First-principles data

## Sr3ZrFe2O9 in P-3m1, neutral Fe vacancy, 45-atom cell
HSE06 results
density of states within about 0.4 eV of the Fermi energy: 0.074 states/eV per atom
degree of spin polarisation around EF: 94.72 %
total magnetic moment per cell: 16 Bohr magnetons
largest atomic spin magnetic moment: 3.132 Bohr magnetons

## monoclinic Sn5Ge5Si2 in Pm, Ge-site Al (next to 2 Ge and 2 Sn), on 1 of 10 sublattice sites
r2SCAN+SOC results
density of states within about 0.4 eV of the Fermi energy: 0.149 states/eV per atom

## monoclinic ordered MoP0.75As1.25 in Cm
rev-vdW-DF2 results
density of states within about 0.4 eV of the Fermi energy: 0.356 states/eV per atom

## monoclinic Sr3Mg2In9 in C2/m, In-site Si (8-fold site), on 1 of 18 sublattice sites
HSE06 results
density of states within about 0.4 eV of the Fermi energy: 0.343 states/eV per atom

## D03 Fe3Ge, Fe-site Ag (next to 4 Fe and 4 Ge), doped with 8.33% silver
PBEsol results
density of states within about 0.4 eV of the Fermi energy: 0.831 states/eV per atom
degree of spin polarisation around EF: -6.50 %
total magnetic moment per cell: 19.91 Bohr magnetons
largest atomic spin magnetic moment: 2.547 Bohr magnetons

## BaMg6Ag4 in P-6m2
PBEsol results
density of states within about 0.4 eV of the Fermi energy: 0.537 states/eV per atom

## rhombohedral IrNiGe2Si2 in R-3m, neutral Si antisite on the Ir site, 24 atoms per supercell
PBEsol results
density of states within about 0.4 eV of the Fermi energy: 0.337 states/eV per atom

## tetragonal IrAl2O6 in P42/mnm
r2SCAN+SOC results
density of states within about 0.4 eV of the Fermi energy: 0.337 states/eV per atom

## monoclinic In8Te3Se2S3 in Cm
optB88-vdW results
density of states within about 0.4 eV of the Fermi energy: 0.401 states/eV per atom

## hexagonal Mo3VSe8 in P-6m2, Mo-site Cr (site 2 of 2), on 1 of 9 sublattice sites
rVV10 results
density of states within about 0.4 eV of the Fermi energy: 0.184 states/eV per atom
degree of spin polarisation around EF: -23.36 %
total magnetic moment per cell: 2.814 Bohr magnetons
largest atomic spin magnetic moment: 0.921 Bohr magnetons

## rhombohedral LaCuO3, Cu-site Hg, on 1 of 8 sublattice sites
r²SCAN results
density of states within about 0.4 eV of the Fermi energy: 0.249 states/eV per atom

## orthorhombic Mg3Pd5AuZn3 in Imm2
optB88-vdW results
density of states within about 0.4 eV of the Fermi energy: 0.260 states/eV per atom

## orthorhombic SrCaAuSi3 in Fmmm, Si-site Sb (site 1 of 2), on 1 of 12 sublattice sites
SG4 results
density of states within about 0.4 eV of the Fermi energy: 0.263 states/eV per atom

## MgZr3N in Pmmm, neutral Zr-on-Mg antisite, 30-atom cell
HISS results
density of states within about 0.4 eV of the Fermi energy: 0.500 states/eV per atom

## cubic CrGa4 in Im-3m, neutral vacancy on the Ga sublattice, 25 atoms per supercell
HSE06 results
density of states within about 0.4 eV of the Fermi energy: 0.206 states/eV per atom

## tetragonal TiPd2Zn3 in P4mm, Zn-site Ag (next to 5 Pd, 1 Ti and 8 Zn), on 1 of 12 sublattice sites
HISS results
remark: doubtful: the cell isn't fully relaxed
density of states within about 0.4 eV of the Fermi energy: 0.282 states/eV per atom
degree of spin polarisation around EF: 2.12 %
total magnetic moment per cell: 4.135 Bohr magnetons
largest atomic spin magnetic moment: 1.067 Bohr magnetons

## trigonal ZrTi2Re8Al in P3m1
OFR2 results
density of states within about 0.4 eV of the Fermi energy: 0.788 states/eV per atom

## Pt2Ge in P31m
r2SCAN+rVV10 results
remark: doubtful
density of states within about 0.4 eV of the Fermi energy: 0.200 states/eV per atom

## rhombohedral Ti2InN in R3m, neutral vacancy on the In sublattice, 28 atoms per supercell
HSE12 results
density of states within about 0.4 eV of the Fermi energy: 0.394 states/eV per atom

## Ni3Cu in Imm2
r²SCAN results
density of states within about 0.4 eV of the Fermi energy: 1.056 states/eV per atom
degree of spin polarisation around EF: -68.60 %
largest atomic spin magnetic moment: 0.667 Bohr magnetons

## tetragonal Ca2IrSn8 in P4/mmm
HSE06 results
density of states within about 0.4 eV of the Fermi energy: 0.319 states/eV per atom

## AuInSn in P42/mmc
v2-sregTM results
density of states within about 0.4 eV of the Fermi energy: 0.344 states/eV per atom

## tetragonal Y2CoNiB2N2 in P-4m2, neutral Co antisite on the N site, 32 atoms per supercell
r²SCAN results
density of states within about 0.4 eV of the Fermi energy: 0.332 states/eV per atom

## triclinic Mo2AsS2 in P-1, neutral S antisite on the As site, 30 atoms per supercell
PBEsol results
density of states within about 0.4 eV of the Fermi energy: 0.364 states/eV per atom

## NbPt8 in I4/mmm, neutral O interstitial, 27-atom cell
HSE06 results
density of states within about 0.4 eV of the Fermi energy: 0.575 states/eV per atom

## rhombohedral Ca4LaY3Te8 in R-3m, Te-site Br (next to 3 Ca, 1 La and 2 Y), on 1 of 16 sublattice sites
r²SCAN results
density of states within about 0.4 eV of the Fermi energy: 0.449 states/eV per atom

## tetragonal Y2ScGaN in P4/mmm, neutral Ga antisite on the N site, 30 atoms per supercell
PBEsol results
density of states within about 0.4 eV of the Fermi energy: 0.559 states/eV per atom

## tetragonal Y2Ni4CuP3 in P-4m2, neutral vacancy on the P sublattice (4-fold site), 40 atoms per supercell
r²SCAN results
density of states within about 0.4 eV of the Fermi energy: 0.564 states/eV per atom

## tetragonal NbCoAl5 in P4/mmm, Co-site Ir, on 1 of 4 sublattice sites
optB88-vdW results
density of states within about 0.4 eV of the Fermi energy: 0.492 states/eV per atom

## D022 niobium trialuminide, Al-site In (site 2 of 2), doped with 3.7% indium
PBEsol results
density of states within about 0.4 eV of the Fermi energy: 0.182 states/eV per atom

## tetragonal Ti3Ag2 in I4/mmm, Ag-site Zn, on 1 of 18 sublattice sites
HSE06 results
remark: doubtful: the cells may differ in a second way, such as a distortion that only some of them made, so their differences needn't come from the stated change
density of states within about 0.4 eV of the Fermi energy: 0.618 states/eV per atom

## tetragonal Pt3Al in I4/mcm, Pt-site Ta (site 1 of 2), on 1 of 24 sublattice sites
PBEsol results
density of states within about 0.4 eV of the Fermi energy: 0.457 states/eV per atom